Calculated properties

| crystal | case | method | remark | Gibbs free energy of activation ΔG‡ at 25 °C for the greatest climb from the reactants or any previously reached minimum [kJ mol⁻¹] | per-bond log10 TST rate (rate in s⁻¹) for 1 M etchant at T = 25 °C |
|---|---|---|---|---|---|
| aqueous cleavage of the Zn-O bond of Zn(OH)(H2O)2-OSn(OH)3 (a cluster model of an oxide of In, Ga, Zn or Sn, such as IGZO or ITO) by oxalic acid | extra explicit waters: 3, etchant: 1 M, path: new group binds to the metal first | LC-ωPBE-D3(BJ)/SMD//B3LYP-D4 | this method missed its lab check; the vibrations don't confirm a saddle; the metal has fewer neighbors than in many solids, so may react far more easily than its film; the metal may hold too few waters; ωB97M-V's barriers on metals are below measured ones; forms with a further bridge, which can be much lower, were left out | 40.7 | 5.7 |